Calculated properties

Calculations on interstitial Zn in luzonite Ga3AlAs4 in P-43m (an ordered alloy) with r2SCAN with HSE06 band edges (remark: a further charge may be stable; a lower state may be missing) yield a max. stable charge state q of 2 e.
Calculations on a suspended (010)-oriented film, 1.24 nm in thickness, of orthorhombic titanium silicide TiSi<sub>2</sub> in Fddd (with a the shortest axis and c the longest, 18 atomic layers, both faces Si-terminated and cut 0.72 Å above the next Ti layer, with 4.9 F atoms/nm² adsorbed in an ordered layer on the top face) with r2SCAN meta-GGA (remark: this method missed its lab check on elements' work functions) yield an average work function of the top and bottom surfaces of 5.19 eV.
With RPBE//rev-vdW-DF2, we obtain for the reaction Ru(hfac)2(CO)2(g) + Al(CH3)3(g) → Ru(s) + Al(hfac)(CH3)2(g) + Hhfac(g) + 1/2 C2H4(g) + 2 CO(g) (Hhfac: hexafluoroacetylacetone (enol), hfac: hexafluoroacetylacetonate) (remark: this method missed its lab check, putting depositions too far uphill) an electronic reaction energy ΔE<sub>r</sub> of 0.19 eV, a ΔG<sub>rxn</sub> (200 °C, each gas at 1 bar) of -1.84 eV, a ΔG<sub>rxn</sub> (300 °C, each gas at 1 bar) of -2.23 eV and a ΔG<sub>rxn</sub> (400 °C, each gas at 1 bar) of -2.62 eV.
With r2SCAN ΔSCF, we obtain for a Ga atom (neighbours O at 1.83, 1.85 and 1.86 Å; H at 1.64 Å; nearest metal In at 3.17 Å; 1.64 Å from the defect) at an O vacancy holding one H (charge -1; as H on metal; the missing O was bonded to 1 In and 2 Ga; nearest metals Ga at 1.7 Å, In at 2.0 Å, Ga at 3.0 Å, Ga at 3.5 Å and Ga at 3.5 Å) in amorphous In-Ga-O with In:Ga = 1:1 (remark: not checked against measurements; a learned potential made the glass; it may ionize in a larger cell; metals trap two of the electrons, and in HSE06 such forms are almost never as stable as charge +1; includes a lasting rearrangement of the glass; without the cell's charged background, about 0.2 eV higher per unit of positive charge) a ΔBE(Ga 2p) relative to the Ga mean in the defect-free film of 0.66 eV.
With r2SCAN+rVV10, we obtain for a loss peak (mostly the bend of NH bonded to two Si) in the infrared difference spectrum (after less before, reacting groups only, field normal to the surface, 20 cm-1 line width) of the step N-H* + HfBr4 → N-HfBr3* + HBr on β-Si3N4(0001) with 6.0 NH2 and 6.0 NH per nm² (1.5 nm² cell) (remark: not checked against measurements; the product may have lower forms) an integrated IR intensity of a single line as high as the loss peak, per cell of 35 km/mol.
With HSE06 on r2SCAN geometries, we obtain for fluorine interstitial at the As-core Lomer edge dislocation in cubic gallium arsenide GaAs in F-43m (Burgers vector 1/2⟨110⟩, line along ⟨110⟩, glide plane (001), core structure: 5/7 ring, one defect per 16.0 Å of line) (remark: the same calculation in r2SCAN missed its lab check in Si; includes the potential of a charged line, which depends on the cell; the crystal between the cell's cores is strongly sheared) a defect–dislocation interaction energy, attraction counted as positive, Fermi energy 0.28 eV above the valence band edge of 1.40 eV and a defect–dislocation interaction energy, attraction counted as positive, Fermi energy 0.69 eV above the valence band edge of 1.40 eV.
With harmonic transition-state theory on optB88-vdW//rev-vdW-DF2, we obtain for the reaction NH<sub>3</sub>* + F* → NH<sub>2</sub>* + HF* on Al-terminated NiAl(100) (remark: the same calculation in rev-vdW-DF2 missed its lab check on barriers; a lower minimum lies just before the saddle; a reactant or product has no intact minimum) a log10(k<sub>f</sub>/s⁻¹) at 200 °C, per site at unit coverages of -6.8, a log10(k<sub>f</sub>/s⁻¹) at 300 °C, per site at unit coverages of -3.6 and a log10(k<sub>f</sub>/s⁻¹) at 400 °C, per site at unit coverages of -1.3.
With HISS, we obtain for an O interstitial defect near the HfO<sub>2</sub>–GaN(0001) interface (0.3 Å into the GaN from interface 1, the Ga face, (0001), of GaN against HfO2, bonded to 1 Ga + 1 N at charge 0, bonded to 1 Ga + 2 Hf at charge -2, Fermi level at the VBM of GaN, against O2 molecules) (remark: one site in one model; the defect moves or rebonds away from this site; its depth differs with its charge; not checked against measurements) an E^f (q = -1) of 2.87 eV and an E^f (q = -2) of 3.71 eV.
Calculations on the gas-phase dissociative ionization e⁻ + YEt2(OH) → YEt2⁺ + OH + 2 e⁻ with CCSD(T)//ωB97X-D3(BJ) (remark: not checked against measurements) yield a thermodynamic threshold energy at 0 K of 10.77 eV.
Calculations on the titanium interstitial (Ti<sub>i</sub>) in trigonal niobium nitride Nb<sub>2</sub>N in P-31m with optB86b-vdW on r2SCAN geometries (remark: not checked against measurements) yield a Ti defect formation energy (reference: elemental bulk Ti) of 5.76 eV.
Calculations on a hydrogen–tantalum defect pair (H<sub>i</sub>–Ta<sub>Hf</sub>) in polar orthorhombic HfO<sub>2</sub> in Pca2<sub>1</sub> (in its lowest form at each charge) with DD-r2SCAN (remark: the pair may not be bound; not checked against measurements) yield an E(2+/0) - E<sub>VBM</sub> of 4.17 eV, a pressure dependence of the (+2/0) level above E<sub>V</sub>, d(E<sub>T</sub> − E<sub>V</sub>)/dP of 2 meV/GPa and a pressure coefficient of the (+2/0) transition level relative to the conduction band, as depth below the CBM of 10 meV/GPa.
Calculations on ruthenium substituting for tin (Ru<sub>Sn</sub>) in rutile SnO<sub>2</sub> (charge +1, spin 3/2, about D2h symmetry, nucleus: Sn with 6 O at 2.06 to 2.13 Å, 3.74 Å from the atom with the most spin, mean of 4 alike) with HSE06 hybrid DFT yield a Voronoi spin population of the atom of 0.002 electrons, a s-orbital spin population in the atom's PAW sphere of 0.001 electrons, an atomic p spin population ρ<sub>p</sub> (PAW sphere) of 0.001 electrons, a d-projected spin magnetization within the atom's PAW sphere of 0.001 electrons and a f-projected spin magnetization within the atom's PAW sphere of 0.001 electrons.
Calculations on a C atom (bonded to H, O and 2 C) of intact adsorbed iPrOH on Al(111) (clean surface) (coverage 0.91 per nm²) with r2SCAN+rVV10 yield a bond length d(C-H) of 1.09 Å, a bond length d(C-O) of 1.47 Å, a d(C–C) of 1.51 Å and a vertical distance above the highest heavy atom of the adsorbate-free surface of 3.3 Å.
Calculations on the etch step (*C)2CH2 + H(g) → (*C)CH3 + *C• (H• breaking the C-C back bond; once the site has reacted with 1 H2) on H-terminated diamond(111) with one H per top C atom (0.88 nm² cell) with ωB97M-V//r2SCAN+rVV10 (remark: r2SCAN+rVV10 missed its lab check on barriers; its electronic state is in doubt; semilocal DFT tends to lower or remove radicals' barriers) yield a reverse activation barrier, E<sub>a</sub>,rev of 2.43 eV.
Calculations on the etch step *Al + *OH + HF(g) → *Al-F + H2O(g) (HF turning OH into H2O) on amorphous Al2O3 with 7.2 OH per nm² (1.11 nm² cell) with HSE06-D3(BJ)//r2SCAN+rVV10 (remark: not checked against measurements; one patch of a glass that a learned potential made; the surface is metastable, as it has a lower form) yield a lowest reaction energy found among the sites, separated reactants to separated products of -0.68 eV.
Calculations on gaseous CH3CHFCH3 (name: 2-fluoropropane) with binary-encounter-Bethe (BEB) theory on G0W0 levels//ωB97X-D3(BJ) (remark: not checked against measurements) yield an electron-impact total ionization cross section (TICS) at 200 eV of 7.70 Å², an electron-impact total ionization cross section (TICS) at 500 eV of 4.67 Å² and an electron-impact total ionization cross section (TICS) at 1000 eV of 2.87 Å².